DFT results

According to PET-OMAD-S (machine-learned potential), KBC in P63/mmc has a lowest zone-center optical phonon frequency (negative if imaginary) of 124.9 1/cm. At the PET-OMAD-S (machine-learned potential) level, NaCsSe in P6̄m2 shows a lowest zone-center optical phonon frequency (negative if imaginary) of 52.00 1/cm.